Calculated properties

GB diffusion of C in bcc W (along the Σ5(210)[001] STGB) was studied in DFT-r2SCAN (remark: this method missed its lab check), where its migration barrier of the interstitial C (along [1-20]) equals 2.08 eV.

Within HSE06 ΔSCF on r2SCAN geometries, a Zn atom (neighbours O at 1.94, 2.03 and 2.04 Å; H at 1.69 Å; nearest metal Zn at 2.67 Å; 1.69 Å from the defect) at an O vacancy holding one H (charge +1; as H on metal; the missing O was bonded to 1 In and 3 Zn; nearest metals Zn at 1.8 Å, Zn at 1.8 Å, Zn at 2.0 Å, In at 2.4 Å and Ga at 3.6 Å) in amorphous indium gallium zinc oxide with an atomic ratio of In:Ga:Zn = 1:1:4 (remark: not checked against measurements; a learned potential made the glass; without the cell's charged background, about 0.2 eV higher per unit of positive charge) is found to have a core-level Zn 2p binding-energy shift (relative to its element's mean in the defect-free film) of 1.04 eV.

Within DFT-HSE06, an N vacancy near the interface of SiO2 on Si3N4 (model 2) (distance to interface 2 = 4.9 Å, in a-Si$_3$N$_4$, Si coordination number 3) (remark: one site in one model; not converged with the cell's size; this method missed its lab check) is found to have an effective correlation energy U (charge 0) of -0.61 eV, an effective correlation energy U (charge -1) of 2.06 eV and an effective correlation energy U (charge -2) of -0.99 eV.

The ligand transfer O* + CF4 → O-CF3* + F*, which hands F to a top Mg atom (originally bonded to 5 O) on clean MgO(100) (surface unit cell of 1.41 nm²) was studied in transition-state theory on r2SCAN+rVV10 (remark: not checked against measurements), where its log10 of the rate of crossing the barrier in s⁻¹ (from the gas at 1 Torr, per free site, 150 °C) equals -22.0, its log10 of the rate of crossing the barrier in s⁻¹ (from the gas at 1 Torr, per free site, 250 °C) equals -17.5, its log10 of the rate of crossing the barrier in s⁻¹ (from the gas at 1 Torr, per free site, 350 °C) equals -14.3, its log10 of the rate constant of crossing the barrier in s⁻¹ (from the adsorbed state, 150 °C) equals -14.7, its log10 of the rate constant of crossing the barrier in s⁻¹ (from the adsorbed state, 250 °C) equals -9.7 and its log10 of the rate constant of crossing the barrier in s⁻¹ (from the adsorbed state, 350 °C) equals -6.3.

The etch step Br2(g) → Br (on a further Ge) + Br (on a further Ge), with the surface's Ge-Ge and Ge-Ge parted, and Ge-H formed (the first reaction of Br2 near the Ge-Ge back bond of (*Ge)GeBr3) on Ge(111) with a monolayer of H (one on each outermost Ge atom) (1.25 nm² supercell) was studied in r2SCAN+rVV10 (remark: not checked against measurements), where its adsorption energy before reaction (negative if bound) equals -0.42 eV and its reaction energy (from the separated reactants to the product) equals -0.28 eV.

solid Mo(iPr-amd)(C3H7N)Cl3 (C3H7N has SMILES CC(C)[N-2]) (P21/c molecular crystal, 8 f.u. per primitive unit cell, hypothetical packing using the W analogue as template, disorder reduced to one ordered configuration) was studied in rev-vdW-DF2, where its density equals 1.522 g/cm³ and its lattice constant along the unique axis equals 13.627 Å.

An O vacancy with added S (charge 0; 0.6 Å into the amorphous Al2O3 from the interface; nearest its centre are S at 0.0 Å, Al at 2.3 Å and Al at 2.3 Å) in a stack of bilayer of a-Al$_2$O$_3$ on top of a-InGa$_3$Zn$_2$O$_8$ was studied in PBEsol on HSE06 geometries (remark: atoms' shifts narrowly missed their lab check; one small model of the interface; includes a wider rearrangement of the stack), where its initial-state Al 2p binding-energy shift caused by the defect (one atom 2.3 Å from the defect's centre, the lower in value of 2 sorts there) equals -0.22 eV, its initial-state Al 2p binding-energy shift caused by the defect (one atom 2.3 Å from the defect's centre, the higher in value of 2 sorts there) equals 0.16 eV, its initial-state Ga 2p binding-energy shift caused by the defect (one atom 2.5 Å from the defect's centre) equals 0.05 eV, its initial-state O 1s binding-energy shift caused by the defect (one atom 2.8 Å from the defect's centre) equals -0.70 eV, its initial-state Al 2p binding-energy shift caused by the defect (one atom 2.9 Å from the defect's centre) equals 0.23 eV and its initial-state In 3d binding-energy shift caused by the defect (one atom 2.9 Å from the defect's centre) equals 0.10 eV.

the reaction Si$_3$H$_8$* → SiH$_3$SiH$_2$SiH$_2$* + H* on Si-terminated IrSi(011) (axes b < a < c) precovered with 8.9 Cl per nm² (1.57 nm² surface supercell) was studied in harmonic transition-state theory on optB88-vdW//rev-vdW-DF2 (remark: the same calculation in rev-vdW-DF2 missed its lab check on clean surfaces' barriers; the saddle has no imaginary mode on a rigid slab; DFT didn't follow the whole path), where its log10 of the forward rate constant in s⁻¹ (200 °C) equals 6.4, its log10 of the forward rate constant in s⁻¹ (300 °C) equals 7.1, its log10 of the forward rate constant in s⁻¹ (400 °C) equals 7.6 and its log10 of the backward rate constant in s⁻¹ (300 °C, per site at unit coverages) equals 2.1.